First-principles data

With GGA-PBEsol, we obtain for InAu2Pd [I-4m2] an energy of formation of -0.3 eV per atom.

With GGA-PBEsol, we obtain for MgPb2SSe2 [Imm2] a lowest optical phonon at the zone centre (negative if imaginary) of 39.97 cm⁻¹.

Calculations on YGaK2O4 [P2/m] with HSE06 yield a density of 4.427 g/cm³, a mean distance to the nearest neighbour of 2.260 Å, a lattice constant a of 5.590 Å, a lattice constant b of 3.291 Å, a lattice constant c of 6.423 Å and a β of the conventional cell of 107.2 °.

With OFR2, we obtain for PtAl6Ge2 [P-62m] a density of states within about 0.2 eV of the Fermi level of 0.279 states/eV per atom.